First-principles data

Calculations on V2OF5 in P1 with r2SCAN yield a cell volume per atom of 13 Å³/atom.
With r2SCAN, we obtain for Ca4MgPb3 in Im-3m a cell volume per atom of 30 Å³/atom.
Calculations on rhombohedral Ti2Nb2C3 in R-3m, no. 166 with PBEsol yield a cell volume per atom of 12 Å³/atom.
Calculations on rhombohedral Sb2SeCl in R-3m, no. 166 with r2SCAN+rVV10 yield a cell volume per atom of 29 Å³/atom.
With HSE06, we obtain for BiMoO4 in Pna21 a cell volume per atom of 14 Å³/atom.
Calculations on Pd2Se3 in Pmmn with optB86b-vdW yield a cell volume per atom of 24 Å³/atom.
With r2SCAN, we obtain for tetragonal LiBe2GaTe4 in I-42m, no. 121 a cell volume per atom of 26 Å³/atom.
Calculations on AgMgGaTe3 in Cc with r2SCAN+rVV10 yield a cell volume per atom of 31 Å³/atom.